PtTe in R-3m, -2.4% axial strain in the [1-100] direction; rev-vdW-DF2; density of states within about 0.2 eV of the Fermi level: 0.515 states/eV per atom; mean Fermi velocity: 7.177 10⁵ m/s; energy relative to the unstrained cell: 3.408 meV/atom; uniaxial stress, positive in tension: -1.959 GPa
CaAgCuSi2 in I-4m2; AM05; formation energy: -0.36 eV per atom
CaPd3Ge in P4mm; vdW-DF3-opt1; volume: 18.3 Å³ per atom
CuAgHgSiSeTe3 in P1; GGA-PBEsol; calculated band gap: 0.00 eV